Computed values

At the DFT-r2SCAN level, Ru1 S8 V4 (space group P6_3/mmc) shows a Ru-4d N(E_F) per eV per Ru atom of 0.53, a V-3d N(E_F) per eV per V atom of 0.42 and a S-3p N(E_F) per eV per S atom of 0.094.